Simulation summary

| Formula | System | Method | Remark | Result |
|---|---|---|---|---|
| interstitial hydrogen near the interface of a HfO<sub>2</sub> layer on In-terminated InP(001) | 0.5 Å into the amorphous HfO2 from interface 2, the lower cation-terminated (001) face of InP against HfO2, bonded to 1 H at charge +1, bonded to 1 Hf + 1 In at charge -1, Fermi level at the VBM of InP, against H2 molecules | HISS | one site in one model; the defect moves or rebonds away from this site; a charge may be bound only by the small cell; not checked against measurements | formation energy (charge 0) 0.36 eV |
| SiH<sub>3</sub>SiH<sub>2</sub> on NiSi(111) (Ni/Si termination) precovered by N,N′-diisopropylacetamidinate at 1.3 per nm² | 1.54 nm² cell, iPr-amd: N,N'-diisopropylacetamidinate | optB88-vdW//rev-vdW-DF2 | the same calculation in rev-vdW-DF2 missed its lab check on clean surfaces | formation energy (against SiH4(g) and H2(g)) -1.13 eV |
| amorphous In<sub>2</sub>O<sub>3</sub> containing an O_i defect | mean across sites, E<sub>F</sub> at CBM, reservoir ½O<sub>2</sub> | DFT (r2SCAN) | a learned potential made the glass; not checked against measurements, and a related check on crystals missed | formation energy (charge -2) -0.34 eV |
| RhCl₂/RhAl(110) adsorption system (Al/Rh-terminated, 6.9 Al(CH₃)/nm² preadsorbed) | 1.01 nm² of surface per periodic cell | rev-vdW-DF2 | this method missed its lab check on clean surfaces; an adsorbed state may be short-lived; only a state on top of the layer, and a chemisorbed one may have been missed | formation energy (against Rh(s), HCl(g) and H2(g)) 2.15 eV |
| Zr(cyclo[CCHCHCHCH])CpCl2 adsorbed on Al-terminated D023-ZrAl3(110) | - | optB88-vdW//rev-vdW-DF2 | the same calculation in rev-vdW-DF2 missed its lab check | formation energy (against Zr(s), CH4(g), HCl(g) and H2(g)) 5.23 eV |
| oxygen vacancy near the interface of silicon (001) with Si<sub>2</sub>N<sub>2</sub>O | 0.3 Å from interface 1 on the amorphous Si<sub>2</sub>N<sub>2</sub>O side, bonded to 2 Si atoms, E<sub>F</sub> at the valence-band top of Si, relative to molecular O<sub>2</sub> | DFT (r2SCAN) | one site in one model; the carrier is trapped on other atoms nearby; not checked against measurements | formation energy (charge +1) 5.38 eV |
| Cp adsorbed on Si-terminated PtSi(011) (axes b < a < c) precovered with 15.8 Si per nm² | surface cell area 1.58 nm² | rev-vdW-DF2 | this method missed its lab check on clean surfaces; the search may have missed a lower arrangement of the layer | formation energy (against CH4(g) and H2(g)) 4.82 eV; change in adsorption energy from the clean surface (positive if weaker) 0.04 eV |
| C2H5 adsorbed on Ir(111) precovered with 7.8 Cl per nm² | 1.03 nm² cell | RPBE//rev-vdW-DF2 | the same calculation in rev-vdW-DF2 missed its lab check on clean surfaces; the layer rearranges into a higher form than its reference, and a lower one may exist; the search may have missed a lower arrangement of the layer | formation energy (against CH4(g) and H2(g)) 2.77 eV; change in adsorption energy from the clean surface (positive if weaker) 1.19 eV |
| CC(O)CHC(CF)O adsorbed on the Al/Cu-terminated (001) surface of η2-CuAl, indexed with b < c < a | - | optB88-vdW//rev-vdW-DF2 | the same calculation in rev-vdW-DF2 missed its lab check; the surface itself rearranges; some starts fell apart, so it may be short-lived | formation energy (against CH4(g), H2O(g), HF(g) and H2(g)) 6.59 eV |
| Si vacancy near the interface in a HfO<sub>2</sub>/SiO<sub>2</sub>/Si(110) stack | upper Si(110)/SiO<sub>2</sub> interface 1, 2.8 Å into the Si, site with 4 Si bonding partners, E<sub>F</sub> at the VBM of Si, against Si | hybrid DFT (HSE06) | one site in one model; includes a wider rearrangement of the stack; not checked against measurements | formation energy (charge +1) 2.66 eV |
| cyclo[CCCCHCH] adsorbed on Ru(10-15) precovered with 8.9 O per nm² | 1.35 nm² cell | optB88-vdW//rev-vdW-DF2 | the same calculation in rev-vdW-DF2 missed its lab check on clean surfaces; the layer rearranges into a higher form than its reference, and a lower one may exist; the search may have missed a lower arrangement of the layer | formation energy (against CH4(g) and H2(g)) 6.96 eV; change in adsorption energy from the clean surface (positive if weaker) 1.39 eV |
| CH2N(CH2)CH2 adsorbed on Pt(111) | - | RPBE//rev-vdW-DF2 | the same calculation in rev-vdW-DF2 missed its lab check | formation energy (against CH4(g), NH3(g) and H2(g)) 3.74 eV |
| nitrogen vacancy near the interface of silicon (001) with Si<sub>3</sub>N<sub>4</sub> | 2.1 Å from interface 1 on the amorphous Si<sub>3</sub>N<sub>4</sub> side, bonded to 3 Si atoms, E<sub>F</sub> at the valence-band top of Si, relative to molecular N<sub>2</sub> | hybrid DFT (HSE06) | one site in one model; a lower state of another sort isn't counted; not checked against measurements | formation energy (charge +1) 3.20 eV |
| As on Ga's site near the interface of HfO2 on GaAs(110) | 7.1 Å into the GaAs from interface 2, the lower (110) face of GaAs against HfO2, at a site bonded to 4 As, Fermi level at the VBM of GaAs, against grey As and α-Ga | DFT (r2SCAN) | one site in one model; not checked against measurements | formation energy (charge +2) 1.89 eV; formation energy (charge +1) 2.00 eV; formation energy (charge 0) 2.50 eV; formation energy (charge -1) 3.85 eV; formation energy (charge -2) 5.01 eV |
| SiH3 adsorbed on Si-terminated NbSi2(10-12) precovered with 13.7 Si per nm² | 1.53 nm² cell | rev-vdW-DF2 | this method missed its lab check on clean surfaces; the layer has a lower arrangement that the search missed | formation energy (against SiH4(g) and H2(g)) -0.67 eV; change in adsorption energy from the clean surface (positive if weaker) 0.24 eV |
| Al(CH2CHCH2)(CH3) adsorbed on Al-terminated Ni2Al3(10-11) | - | rev-vdW-DF2 | this method missed its lab check | formation energy (against Al(s), CH4(g) and H2(g)) 2.22 eV |
| near-interface H interstitial at Al<sub>2</sub>O<sub>3</sub> on Al<sub>0.25</sub>Ga<sub>0.75</sub>N(0001) | 5.1 Å into amorphous Al<sub>2</sub>O<sub>3</sub> from interface 1 (Ga face, (0001), of Al<sub>0.25</sub>Ga<sub>0.75</sub>N against Al<sub>2</sub>O<sub>3</sub>), bonded to 1 O at charge +1 and to 2 Al at charge -1, E<sub>F</sub> at the Al<sub>0.25</sub>Ga<sub>0.75</sub>N VBM, vs. H<sub>2</sub> molecules | DFT (r2SCAN) | one site in one model; not checked against measurements | formation energy (charge +1) -2.03 eV |
| interstitial In near the interface of amorphous HfO2 on amorphous InGaZn4O7 | 4.4 Å into the amorphous InGaZn4O7 from interface 1, bonded to 5 O at charge +3, Fermi level at the VBM of amorphous InGaZn4O7, against tetragonal In | HISS | one site in one model; includes a wider rearrangement of the stack; the defect moves or rebonds away from this site; not converged with the cell's size; a hybrid's energy for a metal is a doubtful reference; not checked against measurements | formation energy (charge +3) -7.85 eV |
| interstitial hydrogen near the interface between amorphous Al<sub>2</sub>O<sub>3</sub> and monolayer WSe<sub>2</sub> | 0.4 Å into the monolayer WSe2 from interface 2, bonded to 1 O at charge +1, bonded to 1 Al at charge -1, Fermi level at the VBM of monolayer WSe2, against H2 molecules | HSE06+D3(BJ) | one site in one model; its depth differs with its charge; not checked against measurements | formation energy (charge +1) -0.63 eV |
| interstitial H near the interface of Al2O3 on cation-terminated In0.5Ga0.5As(001) | 0.1 Å into the amorphous Al2O3 from interface 1, the upper cation-terminated (001) face of In0.5Ga0.5As against Al2O3, bonded to 1 O at charge +1, bonded to 1 O at charge -1, Fermi level at the VBM of In0.5Ga0.5As, against H2 molecules | hybrid DFT (HSE06) | one site in one model; the H stays a proton, with its electrons on the stack's own atoms; not checked against measurements | formation energy (charge 0) 0.52 eV; formation energy (charge -1) 1.34 eV |
| O interstitial in amorphous Ga-Zn-O (Ga:Zn = 5:1) | site stable as a peroxide at charge 0, O coordinated by Ga (2.00 Å) and Zn (2.32 Å), its partner O by Ga (1.89 Å) and Ga (1.93 Å), with E<sub>F</sub> at the CBM and the chemical potential taken from ½O<sub>2</sub> | DFT (r2SCAN) | a learned potential made the glass; not checked against measurements, and a related check on crystals missed; a single hole may be bound too weakly; one site in one model | formation energy (charge -1) -0.56 eV |
| interstitial Ga near the interface of amorphous HfO2 on amorphous In3GaZn2O8 | 2.6 Å into the amorphous In3GaZn2O8 from interface 2, bonded to 4 O at charge +3, Fermi level at the VBM of amorphous In3GaZn2O8, against α-Ga | DFT (r2SCAN) | one site in one model; includes a wider rearrangement of the stack; not checked against measurements | formation energy (charge +3) -5.15 eV |
| oxygen vacancy near the interface of germanium (001) with HfO<sub>2</sub> | 5.7 Å into the amorphous HfO2 from interface 1, the upper (001) face of Ge against HfO2, at a site bonded to 3 Hf, Fermi level at the VBM of Ge, against O2 molecules | DFT (r2SCAN) | one site in one model; a lower structure may be missing; not checked against measurements | formation energy (charge +2) 2.38 eV |
| vacant O site near the boundary between HfO<sub>2</sub> and GaN(0001) | 1.5 Å into amorphous HfO<sub>2</sub> from interface 2 (N face, (000-1), of GaN), site bonded to 3 Hf, E<sub>F</sub> at the GaN VBM, relative to O<sub>2</sub> molecules | HISS | one site in one model; the defect moves or rebonds away from this site; not checked against measurements | formation energy (charge 0) 6.45 eV |
| SiH<sub>3</sub>SiH<sub>2</sub>SiH<sub>2</sub> adsorbed on Br-precovered (7.4 nm⁻²) Si-terminated Mo<sub>3</sub>Si(110) | surface cell area 1.35 nm² | rev-vdW-DF2 | this method missed its lab check on clean surfaces | formation energy (against SiH4(g) and H2(g)) 0.14 eV |
| cobalt–CH<sub>3</sub>C(O)CC(CH<sub>3</sub>)O fragment on the Co/Si-terminated CoSi<sub>2</sub>(110) surface | - | optB88-vdW//rev-vdW-DF2 | the same calculation in rev-vdW-DF2 missed its lab check | formation energy (against Co(s), CH4(g), H2O(g) and H2(g)) 3.30 eV |
| Al(iPr-amd)I adsorbed on Al/Cu-terminated θ-CuAl2(101) | iPr-amd: N,N'-diisopropylacetamidinate | RPBE//rev-vdW-DF2 | the same calculation in rev-vdW-DF2 missed its lab check | formation energy (against Al(s), CH4(g), NH3(g), HI(g) and H2(g)) 6.68 eV |
| interstitial O near the a-HfO<sub>2</sub>/a-In<sub>2</sub>O<sub>3</sub> interface | 0.0 Å into the amorphous HfO2 from interface 1, bonded to 1 Hf + 2 O at charge +2, bonded to 2 Hf + 1 In at charge -2, Fermi level at the VBM of amorphous In2O3, against O2 molecules | DFT (r2SCAN) | one site in one model; not converged with the cell's size; not checked against measurements | formation energy (charge +2) 0.44 eV; formation energy (charge -1) 2.07 eV |
| a Si vacancy near the interface of SiO2 on 4H-SiC(1-100) | 0.2 Å into the 4H-SiC from interface 2, at a site bonded to 3 C + 1 O, Fermi level at the VBM of 4H-SiC, against Si | HISS | one site in one model; the defect moves or rebonds away from this site; not checked against measurements | formation energy (charge +2) 5.30 eV; formation energy (charge +1) 6.64 eV; formation energy (charge 0) 8.83 eV |
| SiH2Cl adsorbed on Si-terminated MnP-type RhSi(011) (axes b < a < c) precovered with 20.2 Rh per nm² | 1.58 nm² cell | r2SCAN+rVV10//rev-vdW-DF2 | the same calculation in rev-vdW-DF2 missed its lab check on clean surfaces; a bond is so stretched that an adsorbate may be little more than its pieces; an adsorbed state may be short-lived | formation energy (against SiH4(g), HCl(g) and H2(g)) -3.97 eV |
| N_O near the SiO<sub>2</sub>/Al<sub>0.25</sub>Ga<sub>0.75</sub>N polar-face interfaces | 1.2 Å into the amorphous SiO2 from interface 2, the N face, (000-1), of Al0.25Ga0.75N against SiO2, at a site bonded to 2 Si, Fermi level at the VBM of Al0.25Ga0.75N, against N2 molecules and O2 molecules | HISS | one site in one model; includes a wider rearrangement of the stack; not converged with the cell's size; not checked against measurements | formation energy (charge +3) 0.56 eV; formation energy (charge +2) 0.16 eV; formation energy (charge +1) 1.04 eV |
| H interstitial near the Al<sub>2</sub>O<sub>3</sub>–Si(001) interface | 0.2 Å into the amorphous Al2O3 from interface 1, the upper (001) face of Si against Al2O3, bonded to 1 O at charge +1, bonded to 1 Si at charge -1, Fermi level at the VBM of Si, against H2 molecules | DFT (r2SCAN) | one site in one model; its rebonding leaves an atom further out short of a bond; not checked against measurements | formation energy (charge 0) 0.57 eV |